First-principles data

formula, symmetry, case, functional, remark, largest spin moment on one atom [μB]
K2OsBr6, C2/m, "(110) surface, 17.6 Å film", HSE, -, 1.484
SrBiFeTiO6, #146, -, r2SCAN+rVV10, not the ground state, 4.006